We ran r²SCAN on interstitial Fe in Sr2Pd6Ge [C2/m] and found that its ΔV on adding one Fe atom is 19.8 Å³ and its total magnetic moment of the cell with one extra Fe atom relative to the pristine cell is 3.34 μ_B. We ran r²SCAN+rVV10 on interstitial Fe in Cd4TeSe3 [P-43m] and found that its ΔV on adding one Fe atom is 16.0 Å³ and its total magnetic moment of the cell with one extra Fe atom relative to the pristine cell is 2.52 μ_B. We ran r²SCAN on interstitial Fe in WCo7 [P-6m2] (remark: with one Co atom pushed out of its site) and found that its ΔV on adding one Fe atom is 26.4 Å³.